{"compound": "zircon-type ScVO4", "space_group": "I41/amd, tetragonal", "method": "HSE06 with spin-orbit coupling where it matters, over all directions", "effective mass of electrons [m_0]": 1.08}
{"compound": "wurtzite CdTe", "space_group": "P63mc, hexagonal", "method": "r2SCAN+rVV10", "effective mass of electrons [m_0]": 0.10, "experiment": "CdTe (F-43m): electron mass = 0.11 m_e (density-of-states)"}
{"compound": "thortveitite-type Sc2Si2O7", "method": "r2SCAN+rVV10", "effective mass of electrons [m_0]": 2.12}
{"compound": "Mg2GeO4", "space_group": "Fd-3m, cubic", "method": "r2SCAN, without spin-orbit coupling, over all directions", "effective mass of electrons [m_0]": 0.36}
{"compound": "LiHgAsO4", "space_group": "Pnma, orthorhombic", "method": "r²SCAN", "effective mass of electrons [m_0]": 0.34}
{"compound": "Ca2Al2O5", "space_group": "Ima2", "method": "HSE06 with spin-orbit coupling where it matters, over all directions", "effective mass of electrons [m_0]": 0.49}
{"compound": "Mg4VO5", "space_group": "I4/m, tetragonal", "method": "r2SCAN+rVV10", "effective mass of electrons [m_0]": 0.39}
{"compound": "InTa3O9", "space_group": "P21/m, monoclinic", "method": "HSE06 with spin-orbit coupling where it matters, over all directions", "effective mass of electrons [m_0]": 1.01}
{"compound": "CdGeO3 ilmenite", "method": "r²SCAN", "effective mass of electrons [m_0]": 0.22}
{"compound": "cubic Bi2Sn2O7", "method": "HSE06 with spin-orbit coupling where it matters, over all directions", "effective mass of electrons [m_0]": 0.48}
{"compound": "GdInO3", "space_group": "P63cm, hexagonal", "system": "carriers: electrons", "method": "HSE06 with spin-orbit coupling where it matters, over all directions", "remark": "without spin-orbit coupling", "effective mass of electrons [m_0]": 0.39}
{"compound": "alpha-Na2UO4", "method": "r²SCAN", "effective mass of electrons [m_0]": 12.48}
{"compound": "ZnTiNb2O8", "space_group": "P2", "method": "r2SCAN+rVV10, without spin-orbit coupling, over all directions", "effective mass of electrons [m_0]": 3.75}
{"compound": "Cs2MgFe(CN)6", "space_group": "Fm-3m, cubic", "method": "r2SCAN+rVV10, without spin-orbit coupling, over all directions", "effective mass of electrons [m_0]": 2.06}
{"compound": "Zn2AlPN4", "space_group": "I-4", "method": "HSE06 with spin-orbit coupling where it matters, over all directions", "effective mass of electrons [m_0]": 0.40}
{"compound": "La4Ga2O9", "space_group": "P21/c, monoclinic", "method": "HSE06 with spin-orbit coupling where it matters, over all directions", "effective mass of electrons [m_0]": 0.53}